Crystal; Symmetry; Case; Theory; Total energy per atom referenced to zero strain [meV/atom]; Direction-averaged in-plane stress σ_ip (positive for tension) [GPa]
NaSi; C2/c; +2.4% biaxial strain in the (001) plane; PBEsol; 1.126; 0.518